Computed values

| compound | symmetry | system | experiment | functional | remark | result |
|---|---|---|---|---|---|---|
| stannous sulfide | P21/m | - | SnS (orthorhombic): refractive index = 3.6 (single crystal, infrared, extrapolated to zero wavelength, excluding lattice and free-carrier parts, infrared reflection) | mBEEF | - | onset of strong absorption (10 per μm) 1.319 eV; reflectance at 589 nm 49.18 %; refractive index at 589 nm 5.025; extinction coefficient at 589 nm 1.803; refractive index at 193 nm 1.198; extinction coefficient at 193 nm 2.040 |
| SnSeO5 | C2/c | - | - | r2SCAN-L | - | onset of strong absorption (10 per μm) 3.903 eV; reflectance at 589 nm 10.43 %; refractive index at 589 nm 1.954; extinction coefficient at 589 nm 0.000; refractive index at 193 nm 1.930; extinction coefficient at 193 nm 0.649 |
| TiZrAg2Y2S8 | C2/m | - | - | PBEsol | - | onset of strong absorption (10 per μm) 1.552 eV; reflectance at 589 nm 40.20 %; refractive index at 589 nm 3.332; extinction coefficient at 589 nm 1.877; refractive index at 193 nm 2.023; extinction coefficient at 193 nm 1.646 |
| Au4SiGeO6 | P1 | - | - | evGW0@PBEsol | - | onset of strong absorption (10 per μm) 3.931 eV; reflectance at 589 nm 15.34 %; refractive index at 589 nm 2.288; extinction coefficient at 589 nm 0.000; refractive index at 193 nm 2.026; extinction coefficient at 193 nm 1.127 |
| Sn2Ir2Ti2LiNa | P-4m2 | - | - | SCAN+rVV10 | - | onset of strong absorption (10 per μm) 1.705 eV; reflectance at 589 nm 56.08 %; refractive index at 589 nm 6.000; extinction coefficient at 589 nm 2.377; refractive index at 193 nm 1.858; extinction coefficient at 193 nm 2.196 |
| Sn2Pb2SeTe2S | Pm | - | - | HSE06 | - | onset of strong absorption (10 per μm) 1.076 eV; reflectance at 589 nm 63.45 %; refractive index at 589 nm 5.885; extinction coefficient at 589 nm 4.123; refractive index at 193 nm 1.220; extinction coefficient at 193 nm 1.759 |
| Zn2SbPI2 | Pm | - | - | PBE0 | - | onset of strong absorption (10 per μm) 3.098 eV; reflectance at 589 nm 21.32 %; refractive index at 589 nm 2.712; extinction coefficient at 589 nm 0.096; refractive index at 193 nm 2.073; extinction coefficient at 193 nm 2.202 |
| silver aluminum disulfide | P3m1 | - | AgAlS2 (chalcopyrite, I-42d): refractive index = 2.3 | LDA | - | onset of strong absorption (10 per μm) 2.562 eV; reflectance at 589 nm 29.76 %; refractive index at 589 nm 3.397; extinction coefficient at 589 nm 0.114; refractive index at 193 nm 2.398; extinction coefficient at 193 nm 2.181 |
| BePb3S4 (beryllium lead sulfide) | P-43m | - | - | rMGGAC | doubtful: so small a gap may close between the k-points | onset of strong absorption (10 per μm) 1.882 eV; reflectance at 589 nm 28.75 %; refractive index at 589 nm 2.919; extinction coefficient at 589 nm 1.015; refractive index at 193 nm 1.308; extinction coefficient at 193 nm 1.732 |
| Si | P43212 | - | Si (diamond, Fd-3m): refractive index = 3.4975 (at 1350 nm) | SCAN0 | - | onset of strong absorption (10 per μm) 3.241 eV; reflectance at 589 nm 38.26 %; refractive index at 589 nm 4.243; extinction coefficient at 589 nm 0.000; refractive index at 193 nm 1.425; extinction coefficient at 193 nm 3.600 |
| platinum disulphide | P63mc | - | - | r2SCAN+D3(BJ) | - | onset of strong absorption (10 per μm) 1.674 eV; reflectance at 589 nm 46.91 %; refractive index at 589 nm 4.723; extinction coefficient at 589 nm 1.684; refractive index at 193 nm 2.158; extinction coefficient at 193 nm 1.071 |
| RbCsAu4P2 (rubidium cesium gold phosphide) | F222 | - | - | revPBE0 | - | onset of strong absorption (10 per μm) 2.630 eV; reflectance at 589 nm 25.30 %; refractive index at 589 nm 3.024; extinction coefficient at 589 nm 0.000; refractive index at 193 nm 1.493; extinction coefficient at 193 nm 1.287 |
| Ba4SiGe3N8 | P-4 | - | - | TASK | - | onset of strong absorption (10 per μm) 4.461 eV; reflectance at 589 nm 15.23 %; refractive index at 589 nm 2.280; extinction coefficient at 589 nm 0.000; refractive index at 193 nm 2.552; extinction coefficient at 193 nm 1.065 |
| TlLaCu2Cl6 | R-3 | - | - | HSE06 | doubtful: the result may have an error that comes from the set-up or the analysis | onset of strong absorption (10 per μm) 4.898 eV |
| HfZr3O8 (hafnium zirconium oxide) | Pm | - | - | r²SCAN | - | onset of strong absorption (10 per μm) 5.159 eV; reflectance at 589 nm 17.17 %; refractive index at 589 nm 2.415; extinction coefficient at 589 nm 0.000; refractive index at 193 nm 3.238; extinction coefficient at 193 nm 1.005 |
| SnMg3STe3 | Cm | - | - | PBEsol | - | onset of strong absorption (10 per μm) 1.523 eV; reflectance at 589 nm 39.73 %; refractive index at 589 nm 3.913; extinction coefficient at 589 nm 1.353; refractive index at 193 nm 1.343; extinction coefficient at 193 nm 2.475 |
| SiC2N4 | Pn-3m | - | - | SCAN+rVV10 | - | onset of strong absorption (10 per μm) 5.007 eV; reflectance at 589 nm 6.541 %; refractive index at 589 nm 1.687; extinction coefficient at 589 nm 0.000; refractive index at 193 nm 1.609; extinction coefficient at 193 nm 1.169 |
| Bi2Sb2SeTe5 | P2/m | - | - | HLE16 | - | onset of strong absorption (10 per μm) 1.289 eV; reflectance at 589 nm 61.50 %; refractive index at 589 nm 5.845; refractive index at 193 nm 0.980; extinction coefficient at 193 nm 0.753 |
| SnMg4SeS2Te2 | Pm | - | - | HSE06 | - | onset of strong absorption (10 per μm) 2.399 eV; reflectance at 589 nm 30.75 %; refractive index at 589 nm 3.486; extinction coefficient at 589 nm 0.097; refractive index at 193 nm 2.127; extinction coefficient at 193 nm 2.201 |
| PbTa2V2O11 | R-3m | - | - | PBEsol | - | onset of strong absorption (10 per μm) 3.239 eV; reflectance at 589 nm 18.71 %; refractive index at 589 nm 2.525; extinction coefficient at 589 nm 0.000; refractive index at 193 nm 1.832; extinction coefficient at 193 nm 1.469 |
| α-beryllium monoxide | - | - | refractive index = 1.724 (at 589 nm) | TASK | - | onset of strong absorption (10 per μm) 10.13 eV; reflectance at 589 nm 5.333 %; refractive index at 589 nm 1.601; extinction coefficient at 589 nm 0.000; refractive index at 193 nm 1.682; extinction coefficient at 193 nm 0.000 |
| Ba3As2S8 | P-3m1 | - | - | PBEsol | - | onset of strong absorption (10 per μm) 2.798 eV; reflectance at 589 nm 23.24 %; refractive index at 589 nm 2.844; extinction coefficient at 589 nm 0.210; refractive index at 193 nm 1.981; extinction coefficient at 193 nm 2.183 |
| Al2GaIn3As2Sb4 | P1 | - | - | r²SCAN | - | onset of strong absorption (10 per μm) 1.768 eV; reflectance at 589 nm 41.38 %; refractive index at 589 nm 4.318; extinction coefficient at 589 nm 1.088; refractive index at 193 nm 0.897; extinction coefficient at 193 nm 2.357 |
| InAl2GaMg2O8 | Cm | - | - | PBEsol | - | onset of strong absorption (10 per μm) 4.160 eV; reflectance at 589 nm 10.72 %; refractive index at 589 nm 1.974; extinction coefficient at 589 nm 0.000; refractive index at 193 nm 2.081; extinction coefficient at 193 nm 0.468 |
| Na2Sb2Se3S | Pm | - | - | PBEsol | - | onset of strong absorption (10 per μm) 1.838 eV; reflectance at 589 nm 45.98 %; refractive index at 589 nm 4.984; extinction coefficient at 589 nm 1.048; refractive index at 193 nm 0.805; extinction coefficient at 193 nm 1.411 |
| Se8Te3O | C2 | - | - | M06-2X | doubtful | onset of strong absorption (10 per μm) 3.732 eV |
| Ca9TeSe2C9 | P-62m | - | - | r²SCAN | - | onset of strong absorption (10 per μm) 2.260 eV; reflectance at 589 nm 25.75 %; refractive index at 589 nm 3.059; extinction coefficient at 589 nm 0.057; refractive index at 193 nm 2.088; extinction coefficient at 193 nm 1.605 |
| SiO2 | P1 | Au substituting for Si (site 2 of 4), 1 in 8 | - | PBEsol | - | onset of strong absorption (10 per μm) 3.189 eV; reflectance at 589 nm 7.647 %; refractive index at 589 nm 1.757; extinction coefficient at 589 nm 0.095; refractive index at 193 nm 1.711; extinction coefficient at 193 nm 0.206 |
| Al5GaN5P | R3 | - | - | HSE06 | - | onset of strong absorption (10 per μm) 4.859 eV; reflectance at 589 nm 15.15 %; refractive index at 589 nm 2.275; extinction coefficient at 589 nm 0.000; refractive index at 193 nm 2.707; extinction coefficient at 193 nm 0.785 |
| VAg2LiS3Se | Cm | - | - | HSEsol | - | onset of strong absorption (10 per μm) 2.628 eV; reflectance at 589 nm 19.90 %; refractive index at 589 nm 2.605; extinction coefficient at 589 nm 0.111; refractive index at 193 nm 1.607; extinction coefficient at 193 nm 0.713 |
| ThTlAuS3 | Cmcm | - | - | TM | - | onset of strong absorption (10 per μm) 2.359 eV; reflectance at 589 nm 32.55 %; refractive index at 589 nm 3.654; extinction coefficient at 589 nm 0.087; refractive index at 193 nm 1.990; extinction coefficient at 193 nm 1.677 |
| NaSbSe2 | C2/m | - | - | optB88-vdW | - | onset of strong absorption (10 per μm) 1.702 eV; reflectance at 589 nm 49.03 %; refractive index at 589 nm 5.247; extinction coefficient at 589 nm 1.466; refractive index at 193 nm 0.932; extinction coefficient at 193 nm 1.088 |